1. Li atom inserted into amorphous La2Si2O7, q = +1, average of the lowest-energy sites of the cells: DFT (r2SCAN) (remark: a learned potential made the glass) Bader charge of Li 0.90 e, net magnetic moment (spin) 0 μ_B
2. Si(111):H with one H on every top-layer Si atom, plus 5.2 adsorbed H per nm², removal of one surface atom as SiH3(g), 1.15 nm² slab cell: HSE06//r²SCAN+rVV10 (remark: not checked against measurements; a rebuilt layer, which a real surface needn't reach; an upper bound) minimum removal energy over the sites sampled, any ligands coming from the surface 2.93 eV
3. a-InGaZnO4 with an OH site density of 6.9 sites/nm², reaction [C6H6N]* + MoO2Cl2 → Cl* + [C6H6N]MoO2Cl at a full inhibitor layer of aniline (bound by aniline + OH* → C6H6N* + H2O; 4.3 per nm²), less one molecule per cell,, 10 Pa gas pressure, 1.16 nm² cell: transition-state theory on r²SCAN+rVV10 (remark: not checked against measurements; an unconfirmed saddle; one patch of a glass that a learned potential made; the slab has a lower form; with estimated vibrations) Arrhenius Ea of the reaction from the adsorbed state at 400 °C 0.77 eV, log10 of the forward prefactor in s⁻¹ at 400 °C, with the adsorbed state as the initial state 13.2, log10 of the surface reaction rate constant relative to the adsorbed state, k in s⁻¹, T = 400 °C 7.4, log10 of the reactive sticking coefficient at 400 °C -5.0
4. gaseous GaCl(NEt2), name: chloro(diethylamido)gallium: ωB97M-V//ωB97X-D3(BJ) (remark: the ion is at best metastable) cation relaxation energy (E_relaxed − E_neutral geometry) -1.52 eV
5. HfBe2 in P6/mmm, after r2SCAN structural relaxation: LAK (remark: the lattice has imaginary phonons at 295 K in one or more functionals) Sharvin conductance per unit area through the (0001) plane 0.909 ×10¹⁵ S/m², Sharvin conductance per unit area through the (10-10) plane 0.760 ×10¹⁵ S/m², Sharvin conductance per unit area through the (11-20) plane 0.776 ×10¹⁵ S/m², Sharvin conductance per unit area through the (10-11) plane 0.894 ×10¹⁵ S/m²
6. amorphous In-Ga-Zn oxide (In:Ga:Zn = 2:1:2), In atom (bonded to 5 O; 2.77 Å from the defect) at interstitial H (charge +1; as a hydroxyl; nearest metals Zn at 2.5 Å, Zn at 2.6 Å, In at 2.8 Å, Zn at 2.9 Å and Zn at 3.0 Å): DFT (r2SCAN) (remark: such values missed their lab check, which had only other elements; a learned potential made the glass) ¹¹⁵In nuclear quadrupole coupling constant (C_Q) -221 MHz, EFG asymmetry parameter η 0.32
7. uncovered (111) face of iridium, Si atom (in SiH; bonded to H, and to 3 Ir of the surface) of the adsorbed product of the step SiH2Cl* → SiH2* + Cl* (earlier: SiH2Cl2 dissociates at its bond to Cl), at a coverage of 0.98/nm²: r²SCAN on r²SCAN+rVV10 geometries (remark: one H had left the Si atom beforehand, which the equation doesn't show; the product may have lower forms) ground-state q_Bader(Si) 1.93 e, net Bader charge of the core-ionized silicon atom, core-hole charge included 0.56 e, adsorbate's uptake of Bader electrons in response to core ionisation (overstates the charge transfer) 2.04
8. aqueous-phase attack of the OH⁻ ion that cleaves the Si–N bond of Si(NHSiH3)(OH)2-NHSiH3 (a cluster representing silicon nitride), explicit solvation by 3 further H2O, 1 mol dm⁻³ etchant, by an associative mechanism: LC-ωPBE-D3(BJ)/SMD//B3LYP-D4 (remark: this method missed its lab check) Gibbs free energy of the product complex relative to the separated reactants at 25 °C -28.0 kJ mol⁻¹
9. clean (0001) facet of Ru, reaction TiCl4 → TiCl3* + Cl* at a full inhibitor layer of acetic acid (bound by AcOH → C2H3O2* + ½ H2; 7.6 per nm²), less one molecule per cell,, 10 Pa gas pressure, 1.57 nm² cell: transition-state theory on optB88-vdW//r²SCAN+rVV10 (remark: not checked against measurements; from a constrained structure, not a true saddle; includes a rearrangement of the surface; the product can fall back, so it assumes a further step that takes 1 s; the top may be a constrained point on the way into the layer; with estimated vibrations) log10 of the net rate per site in s⁻¹ at 150 °C, ignoring competing reactions -5.3, log10 of the net rate per site in s⁻¹ at 250 °C, ignoring competing reactions -6.7, log10 of the net rate per site in s⁻¹ at 350 °C, ignoring competing reactions -7.7
10. vacuum-separated ZrO2 (101) slab containing 7 cation planes and constructed from the non-centrosymmetric orthorhombic structure (space group Pca2_1), polar along c, both faces bare: LDA on r²SCAN+rVV10 geometries (remark: not checked against measurements; includes the effect of the field from its faces' net charge; it may have no barrier to the lower form; only metastable) surface excess energy per unit area relative to the parent crystal, averaged over both sides 2.012 J/m^2, ΔE_tot w.r.t. the bulk P21/c phase 705.4 meV per cation
11. bare Mo(110), reaction C4H9S* + H2O → BuSH + OH* at a full inhibitor layer of butanethiol (bound by BuSH → C4H9S* + ½ H2; 5.9 per nm²), 1.54 nm² cell, gas at 10 Pa: transition-state theory on rev-vdW-DF2//r²SCAN+rVV10 (remark: r2SCAN+rVV10 missed its lab check on layers' densities and losses; a higher saddle may lie on the way; the loss may only thin the layer) log10 of the net rate per site in s⁻¹ at 150 °C, ignoring competing reactions -10.4, log10 of the net rate per site in s⁻¹ at 250 °C, ignoring competing reactions -7.1, log10 of the net rate per site in s⁻¹ at 350 °C, ignoring competing reactions -4.9, log10 of the net rate per site in s⁻¹ at 450 °C, ignoring competing reactions -3.4
12. clean ZrN(100) surface with an adsorbed Co_5 cluster, energetically preferred flat adsorption geometry: r²SCAN+rVV10 (remark: the flat form isn't level) d_min(Co-Co) in the cluster 2.24 Å, nearest-neighbour distance to surface N 1.89 Å, Σq_Bader over the cluster atoms -0.90 e, net spin magnetization of the cluster by Hirshfeld partitioning 8.3 μ_B, energy to detach the cluster from the support with its shape held frozen (positive if bound) 9.52 eV
13. hydrogen interstitial in a-Ga2O3, 180-atom supercell, sample 4, EF at the CBM, referenced to ½H2: DD-PBE0 (remark: a learned potential made the glass; not checked against measurements; includes a lasting rearrangement of the glass) E_form at the most stable site (OH beside 2 trapped e⁻, q = -1) -0.73 eV
14. the reaction Hf(NH)Cl* → Hf(HCl)N* on Hf/N-terminated HfN(100): rev-vdW-DF2 (remark: this method missed its lab check; the program warned about an electronic state; probably too high; no saddle, and the path may rise further; a reactant or product has no intact minimum) energy of the highest point on the proposed path relative to the adsorbed reactant 3.25 eV
15. amorphous oxide with a metal composition of In:Ga:Zn = 3:1:1, O atom (neighbours Ga at 1.85 Å (which has 4 O), Zn at 1.95 Å (4 O), In at 2.24 Å (6 O), In at 2.30 Å (5 O)), sample 4, generated by quenching, no defect introduced, smeared by 1 eV, energy axis anchored to the peak position measured for ZnO: LAK with a full core hole on r²SCAN geometries (remark: not checked against measurements; a learned potential made the glass) oxygen K-edge photoabsorption cross section at peak 1 of 4 1.16 Mb, absolute height of the 2nd of 4 peaks in the oxygen K-edge absorption spectrum 0.67 Mb, O K-edge XANES intensity at the top of peak 3 of 4 (as a cross section) 0.71 Mb, cross section at the 4th of 4 maxima in the O K-edge XANES 0.39 Mb
16. interstitial B in a stack of amorphous HfO2 between Ru(0001) electrodes, 1.5 Å from the electrode's outer plane at interface 1, 10.5×10¹³ per cm²: hybrid DFT (HSE06) (remark: one site in one model; run without spin; only its sign was checked against measurements) ΔSBH for electrons (positive = increase in effective work function) -0.18 eV
17. amorphous Al2O3 with 7.2 OH per nm², Cl atom (bonded to Si; Cl-Si 2.21 Å; one of 2 alike) of intact adsorbed Si2Cl6, coverage 0.90 per nm²: HSE06 ΔSCF on r²SCAN+rVV10 geometries (remark: its lab check passed, but had no case like this; one small patch, and a learned potential made the glass; the surface is metastable, as it has a lower form; a bond of the surface opens) Cl 2p3/2 core-electron binding energy (CEBE) from the adsorbate-free substrate's vacuum level on a scale anchored to one measured line 203.81 eV
18. a-HfO2 with an OH site density of 6.7 sites/nm², reaction O-H* + HfCp(NMe2)3 → O-Hf(C5H5)(NMe2)2* + HNMe2 (HfCp(NMe2)3 = (cyclopentadienyl)tris(dimethylamido)hafnium) at a full inhibitor layer of trichloro(propyl)silane (bound by Si(nPr)Cl3 + H* → SiC3H7Cl2* + HCl; 2.5 per nm²), 10 Pa gas pressure, 1.19 nm² cell: transition-state theory on ωB97M-V//r²SCAN+rVV10 (remark: not checked against measurements; a higher saddle may lie on the way; a spectator ligand has slipped on or left its metal; an unconfirmed saddle; one patch of a glass that a learned potential made; with estimated vibrations) Arrhenius Ea of the reaction from the adsorbed state at 250 °C 2.68 eV, log10 of the surface reaction rate constant relative to the adsorbed state, k in s⁻¹, T = 250 °C -17.7, log10 of the reverse rate constant in s⁻¹ at 250 °C 7.3, log10 of the reactive sticking coefficient at 250 °C -28.9
19. surface reaction CH3NH2(ad) → CH3(ad) + NH2(ad) on Si-terminated TiSi2(021) (C49 phase, axis order a < c < b): harmonic transition-state theory on r²SCAN+rVV10//rev-vdW-DF2 (remark: the same calculation in rev-vdW-DF2 missed its lab check on barriers) decadic logarithm of the forward rate coefficient in s⁻¹ at 200 °C 0.6, decadic logarithm of the forward rate coefficient in s⁻¹ at 300 °C 3.0, decadic logarithm of the forward rate coefficient in s⁻¹ at 400 °C 4.7, base-10 logarithm of the per-site reverse rate constant in s⁻¹ at 300 °C and unit coverages -13.6, reactive sticking coefficient at 300 °C (log10) -4.3
20. a-Ta2O5 with an OH site density of 4.7 sites/nm², reaction O-H* + MoO2Cl2 → O-MoO2Cl* + HCl at a full inhibitor layer of trimethoxy(propyl)silane (bound by Si(nPr)(OMe)3 + H* → SiC5H13O2* + CH4O; 1.6 per nm²), less one molecule per cell,, 10 Pa gas pressure, 1.27 nm² cell: transition-state theory on r²SCAN+rVV10 (remark: not checked against measurements; an unconfirmed saddle; one patch of a glass that a learned potential made; the slab has a lower form; with estimated vibrations) log10 of the net rate per site in s⁻¹ at 250 °C, ignoring competing reactions 3.8, log10 of the net rate per site in s⁻¹ at 400 °C, ignoring competing reactions 3.2, log10 of the net rate per site in s⁻¹ at 550 °C, ignoring competing reactions 2.7
21. Zn2SiO4 with an amorphous structure, reaction Si-O + HF → Si-F + H-O of one molecule with one Si-O bond, at one 1.6 Å bond of the attacked SiO4 unit, selected for low transition-state energy, the leaving O bridging 1 Si and 1 Zn at an angle of 109°: r²SCAN on r²SCAN+rVV10 geometries (remark: the same calculation in r2SCAN+rVV10 missed its lab check on reaction energies; a learned potential made the glass; other bonds change too; the search is unsure in glasses with a metal) ΔrE relative to the infinitely separated molecule and glass, negative if exoergic -0.90 eV
22. alpha-quartz SiO2, Al on the Si site, charge 0, spin 1/2, about C1 symmetry, nucleus: O with 1 Si at 1.59 Å and 1 Al at 1.69 Å, 2.76 Å from the atom with the most spin: hybrid DFT (HSE06) (remark: HSE06, which gave the structure, may spread the hole too far) ¹⁷O HFC principal value Aii (lowest in magnitude) 5.94 MHz, principal component of A(¹⁷O) with the second-largest magnitude 6.28 MHz, ¹⁷O principal hyperfine coupling constant (largest in magnitude) -21.3 MHz, core contribution to the ¹⁷O Fermi contact term 7.54 MHz
23. aqueous reaction Si(NH2)2F-NHSiH3 + F⁻ (Si–N cleavage, SiN_x cluster model), explicit solvation by 3 further H2O, 1 mol dm⁻³ etchant, by an associative mechanism: ωB97M-V/SMD//B3LYP-D4 (remark: this method missed its lab check) Eel(reactant complex) − Eel(separated reactants) -44.8 kJ mol⁻¹, electronic energy of the first transition state (Si–O bond formation with hydrogen transfer) with respect to the isolated reactants 0.3 kJ mol⁻¹, electronic energy of adduct IM1 with respect to the separated reactants -25.3 kJ mol⁻¹, electronic energy of TS2 (2 H transfers) relative to the separated reactants -4.3 kJ mol⁻¹, electronic energy of the second intermediate (adduct) relative to the isolated reactants -91.9 kJ mol⁻¹, E_elec of the Si–F bond-forming transition state TS3 relative to the sum of the isolated reactant energies -21.8 kJ mol⁻¹
24. added lanthanum atom in amorphous SiOₓ at x = 1.5, EF − E_VBM = Eg/2: DFT (r2SCAN) (remark: not checked against measurements; the glass is a bond-switching model) q of the most stable charge state 1 e
25. anatase-phase TiO2 with 2 Gd substituted for Ti and 1 O atom removed in a cell of 8 formula units, lowest-energy configuration found, relaxed to zero stress, space group P1, parent anatase axes with a ≤ b, single domain at 0 K and constant strain: DFT-LDA (remark: the same calculation in r2SCAN+rVV10 missed its lab check; the anatase cell is probably only metastable; the anatase cell is partly reconstructed) lowest principal value of the static dielectric constant κ 21.2, second-largest principal static dielectric constant 25.2, static dielectric constant κ along the highest-permittivity principal axis 31.0
26. CHCHCHCHCHCH adsorbed on Rh(111): r²SCAN+rVV10//rev-vdW-DF2 (remark: the same calculation in rev-vdW-DF2 missed its lab check; the slab's lower magnetic state isn't used) formation energy with CH4(g) and H2(g) as reference states 5.27 eV
27. phosphosilicate glass with one P to eight Si (modelled as Si32P4O74), reaction Si-O + H2 → Si-H + H-O of one molecule with one Si-O bond, at one 1.63 Å bond picked as typical, with the attacked Si bonded to 4 O, and the leaving O to 2 Si at an angle of 130° to the bond, with the molecule beside it, before it reacts: r²SCAN+rVV10 (remark: the glass is a bond-switching model) Si···O separation of the attacked centre and the leaving atom 1.63 Å, Si···H separation of the attacked centre and the guest molecule's attacking atom 4.01 Å, d(H_attacking–H_transferred) 0.75 Å, interatomic distance between the departing O and the migrating H 3.27 Å
28. gaseous SiF3Br⁺, doublet, cation of: bromotrifluorosilane: ωB97X-D3(BJ) vibrational zero-point energy 0.285 eV, smallest harmonic wavenumber 102 1/cm, highest harmonic frequency 1116 1/cm
29. N substituting for one Al atom in the first layer of the Al(111) surface, nitrogen relaxes away from the ideal site: r²SCAN+rVV10 on rescaled rev-vdW-DF2 geometries (remark: the same calculation in rev-vdW-DF2 missed its lab check on pure metals; in this small cell a structure with slid planes lies lower) substitution energy of N for Al (N referenced to gas-phase NH3 minus 3/2 H2, Al to solid Al) 1.19 eV, segregation energy relative to the equivalent site 4.7 Å below the surface (negative if this site is favored) 0.05 eV
30. gaseous PdF4, name: palladium tetrafluoride: ωB97M-V//ωB97X-D3(BJ) (remark: not checked against measurements; a ground state's spin is unsure) adiabatic ionization energy (AIE) with the cation as a loose complex of fragments 13.06 eV
31. gaseous CoH(CH3O)(CO)2(NO): r²SCAN-D4//ωB97X-D3(BJ) (remark: spin-contaminated; a species has a lower, rearranged form) singlet–triplet energy difference (triplet minus singlet) 48.3 kJ mol⁻¹
32. H-covered diamond(001)-2×1, reaction CH3(g) + H* → CH4(g) (abstraction by a radical) at a surface C atom, in-plane supercell area 1.01 nm²: transition-state theory on rev-vdW-DF2//r²SCAN+rVV10 (remark: r2SCAN+rVV10 missed its lab check on barriers) log10(rate/s⁻¹) per free site from the gas at 1 Torr, 700 °C 2.7, log10(rate/s⁻¹) per free site from the gas at 1 Torr, 900 °C 3.0, log10(rate/s⁻¹) per free site from the gas at 1 Torr, 1100 °C 3.2